Computed values

[PBE+D3(BJ)] bulk Janus 3R-MoSSe, ultrathin sheet, 1 layer (remark: doubtful): CBM depth below vacuum = 4.3 eV
[MACE-MPA-0 (machine-learned potential)] rhombohedral WS2 (remark: doubtful: it includes the strain energy of another functional's geometry): heat of formation = -0.8 eV/atom [expt.: WS2 (hexagonal, P63/mmc): formation enthalpy = -259.4 kJ/mol (298 K)]